{"compound": "rhombohedral MgY₂SnO₆ (magnesium yttrium tin oxide)", "space_group": "R-3, rhombohedral", "method": "DFT (LDA)", "me* [m_0]": 0.45}
{"compound": "CdMg3S2Te2", "space_group": "Pm", "method": "AM05+U", "me* [m_0]": 0.19}
{"compound": "NaGeP", "space_group": "P63mc", "method": "revTPSS", "me* [m_0]": 0.27}
{"compound": "trigonal ordered WSe₁.₂₅Te₀.₇₅", "space_group": "P3m1, trigonal", "method": "rVV10", "me* [m_0]": 0.49}
{"compound": "rhombohedral CaTlSeI", "space_group": "R3m, rhombohedral", "method": "rVV10", "remark": "doubtful", "me* [m_0]": 1.27}
{"compound": "monoclinic AgInGa₄Te₃SSe₄", "space_group": "Cm, monoclinic", "method": "DFT (PBEsol)", "me* [m_0]": 0.08}
{"compound": "Cd2TeSe", "space_group": "P-4m2", "method": "DFT (PBEsol)", "me* [m_0]": 0.04}
{"compound": "trigonal Hf₂SnS₂Se₄", "space_group": "P3m1, trigonal", "method": "rVV10", "me* [m_0]": 0.49}
{"compound": "orthorhombic ordered Rb₀.₅Li₀.₅F", "space_group": "Cmcm, orthorhombic", "method": "DFT (r2SCAN)", "me* [m_0]": 0.55}
{"compound": "monoclinic CaMg₃H₄As₄", "space_group": "P2, monoclinic", "method": "TM", "me* [m_0]": 0.22}
{"compound": "tetragonal ordered GaP₀.₂₅As₀.₅Sb₀.₂₅", "space_group": "I-4, tetragonal", "method": "DFT (PBEsol)", "me* [m_0]": 0.03}
{"compound": "rhombohedral CdGeO₃", "space_group": "R-3c, rhombohedral", "method": "DFT (r2SCAN)", "me* [m_0]": 0.21}
{"compound": "trigonal LiIrTe₂ (lithium iridium telluride)", "space_group": "P-3m1, trigonal", "method": "DFT (r2SCAN)", "me* [m_0]": 0.52}
{"compound": "Pb4Mg2S3Se3", "space_group": "C2/m", "method": "r²SCAN-L", "remark": "doubtful", "me* [m_0]": 0.25}
{"compound": "orthorhombic CsLi₂Sb (cesium lithium antimonide)", "space_group": "Pmmn, orthorhombic", "method": "DFT (r2SCAN)", "me* [m_0]": 0.28}
{"compound": "orthorhombic La₂WN₄ (lanthanum tungsten nitride)", "space_group": "Fddd, orthorhombic", "method": "r²SCAN+D3(BJ)", "me* [m_0]": 0.44}